First-principles data

According to r2SCAN meta-GGA, a neutral vacant Pt site (Va_Pt) (site 4 of 4) in GaPt9Mg2 (space group #123) (24-atom cell) has a mean outward shift of the defect site's first shell of neighbours of -0.046 Å and a largest shift of a host atom of 0.118 Å.

At the HSE06 hybrid DFT level, NiRhY4 (space group #15) (remark: doubtful: it includes the strain energy of another functional's geometry) shows a formation energy of -0.48 eV/atom.

At the DFT (PBEsol) level, a neutral Pd interstitial in Ti4PdS8 (space group C2/m) (26-atom cell, from the pure elements) shows a formation energy of -0.18 eV.

According to r2SCAN+SOC, a substitutional Ti impurity at the vanadium site (Ti_V) in L12 Ir3V (1 in 8) has a substitution energy of -1.16 eV.

At the r2SCAN meta-GGA level, the (10-10) In2AuLa3Mg3 surface (space group #189) (6.6 Å film) shows a mean distance to the nearest neighbour of 3.015 Å, a distance between the film's outermost nuclei of 5.203 Å and a shortest distance between two atoms of 2.908 Å.

At the r2SCAN meta-GGA level, Cu6Au5Ni (space group #65) shows a density of states within about 0.4 eV of the Fermi level of 0.320 states/eV per atom.

According to rVV10, La2HFCl4 (space group #12) has a bulk modulus of 31 GPa.

At the r2SCAN meta-GGA level, the (100) Pt2Mg5Ba surface (space group #71) (10.8 Å film) (remark: doubtful) shows a density of states within about 0.2 eV of the Fermi level of 0.432 states/eV per atom.

According to DFT-LDA, Pd6HfSc (space group #194) has a density of states within about 0.4 eV of the Fermi level of 0.486 states/eV per atom.

At the r2SCAN meta-GGA level, KN3 (space group #166) shows a mean electron effective mass of 1.05 m_e.

At the DFT (PBEsol) level, PbFCl-type EuOCl (space group P4/nmm) shows a density of states within about 0.4 eV of the Fermi level of 1.782 states/eV per atom, a spin polarisation near the Fermi level of 99.99 % and a largest spin moment on one atom of 6.093 μB.

At the r2SCAN meta-GGA level, the (100) Ni2Si surface (space group #129) (15.3 Å film) shows a work function of 4.78 eV. Experiment gives Ni2Si (Pnma) a work function of 4.94 eV.